Simulation summary

rhombohedral Sb (0001) contact on orthorhombic Ca₂SnO₄ (010) | r2SCAN+rVV10 with HSE06 band edges (remark: this method failed a lab check: a barrier's change between two metals on one substrate) | Schottky barrier Φn: 0.96 eV | Schottky barrier Φp: 3.52 eV
Sn on ZnSe(001) | r2SCAN with HSE06 band edges (remark: this method failed a lab check: a barrier's change between two contacts on one III–V crystal; this method failed a lab check: a barrier's change between two nitrides or other such compounds on Si or Ge) | Schottky barrier Φn: 0.86 eV | Schottky barrier Φp: 1.43 eV
Tl (101̄0)–ML WSSe (Se side down) interface | r2SCAN+rVV10 with HSE06 band edges (remark: this method failed a lab check: a barrier's change between two contacts, against spectra) | Schottky barrier Φn: 0.594 eV | Schottky barrier Φp: 1.336 eV
interface between amorphous Sc₀.₈Si₀.₂O₁.₆ and GaN | r2SCAN with hybrid band edges (remark: a learned potential made the glass; this method failed a lab check: barrier for electrons) | conduction band offset (barrier for electrons): 2.27 eV
Hf on a Ga₂AsSb (110) substrate | r2SCAN with HSE06 band edges (remark: this method failed a lab check: a barrier's change between two contacts on one III–V crystal; this method failed a lab check: a barrier's change between two nitrides or other such compounds on Si or Ge) | Schottky barrier Φn: 0.05 eV | Schottky barrier Φp: 0.36 eV
fcc Co (100) contact on tetragonal ZnP₂ (001) | r2SCAN+rVV10 with HSE06 band edges (remark: this method failed a lab check: a barrier's change between two metals on one substrate) | Schottky barrier Φn: 0.84 eV | Schottky barrier Φp: 1.28 eV
WIr₃ on a 3C-SiC (001) substrate | r2SCAN with HSE06 band edges (remark: this method failed its lab check) | Schottky barrier Φn: 0.76 eV | Schottky barrier Φp: 1.46 eV
monolayer MoSe2 on Ta(100) | r2SCAN+rVV10 with HSE06 band edges (remark: the sheet didn't stay whole; this method failed a lab check: a barrier's change between two contacts, against spectra) | Schottky barrier Φn: 0.877 eV | Schottky barrier Φp: 0.928 eV
PdTe₂–ML MoSi₂N₄ interface | r2SCAN+rVV10 with HSE06 band edges (remark: this method failed a lab check: a barrier's change between two contacts, against spectra) | Schottky barrier Φn: 1.092 eV | Schottky barrier Φp: 1.285 eV
tetragonal CuAl₂ (101) contact on orthorhombic CuSbS₂ (001) | r2SCAN+rVV10 with HSE06 band edges (remark: this method failed a lab check: a barrier's change between two metals on one substrate) | Schottky barrier Φn: 0.39 eV | Schottky barrier Φp: 1.25 eV
VSe₂–ML PdSe₂ interface | r2SCAN+rVV10 with HSE06 band edges (remark: this method failed a lab check: a barrier's change between two contacts, against spectra) | Schottky barrier Φn: 1.454 eV | Schottky barrier Φp: 0.791 eV
Sc₂Si₂O₇ (111)/Pt₃Sn (111) interface | r2SCAN+rVV10 with HSE06 band edges | Schottky barrier Φn: 2.65 eV
interface between amorphous B₀.₆Ga₀.₄O₁.₅ and ML MoS₂ | r2SCAN with hybrid band edges (remark: a learned potential made the glass; this method failed its lab check) | conduction band offset (barrier for electrons): 1.578 eV | valence band offset (barrier for holes): 3.681 eV
cubic Ca (100) contact on tetragonal BaWO₄ (001) | r2SCAN+rVV10 with HSE06 band edges (remark: this method failed a lab check: a barrier's change between two metals on one substrate) | Schottky barrier Φn: 0.65 eV | Schottky barrier Φp: 5.56 eV
Y₂SiO₅ (001)/V (110) interface | r2SCAN+rVV10 with HSE06 band edges | Schottky barrier Φn: 2.13 eV
Nb₃Au on a H-terminated diamond (110) substrate | r2SCAN with HSE06 band edges (remark: this method failed its lab check) | Schottky barrier Φn: 4.84 eV | Schottky barrier Φp: 0.46 eV
In (101)–ML phosphorene interface | r2SCAN+rVV10 with HSE06 band edges (remark: this method failed a lab check: a barrier's change between two contacts, against spectra) | Schottky barrier Φn: 0.371 eV | Schottky barrier Φp: 1.147 eV
face-centered cubic Au (111) contact on orthorhombic In₄Te₃ (010) | r2SCAN+rVV10 with HSE06 band edges (remark: this method failed a lab check: a barrier's change between two metals on one substrate) | Schottky barrier Φn: 0.20 eV | Schottky barrier Φp: 0.27 eV
face-centered cubic Pd (111) contact on trigonal GeO₂ (101̄1) | r2SCAN+rVV10 with HSE06 band edges (remark: this method failed a lab check: a barrier's change between two metals on one substrate) | Schottky barrier Φn: 1.82 eV | Schottky barrier Φp: 3.61 eV
LaRh₃ on a GaN (0001̄) substrate | r2SCAN with HSE06 band edges (remark: this method failed its lab check) | Schottky barrier Φn: 1.29 eV | Schottky barrier Φp: 1.86 eV
ZrSi on a Si (001) substrate, with Mo segregated at the interface | r2SCAN with HSE06 band edges (remark: this method failed its lab check) | Schottky barrier Φn: 0.48 eV | Schottky barrier Φp: 0.64 eV
Zr5Ge3 on AlP(001) | r2SCAN with HSE06 band edges (remark: this method failed its lab check) | Schottky barrier Φn: 0.53 eV | Schottky barrier Φp: 1.73 eV
CaF2-type NiSi₂ (110) contact on rhombohedral Ba₂NF (101̄4) | r2SCAN+rVV10 with HSE06 band edges (remark: this method failed a lab check: a barrier's change between two metals on one substrate) | Schottky barrier Φn: 0.54 eV | Schottky barrier Φp: 1.30 eV
polar orthorhombic hafnia-structured ZrO₂ (110)/Pd (001) interface | r2SCAN+rVV10 with HSE06 band edges | Schottky barrier Φn: 2.87 eV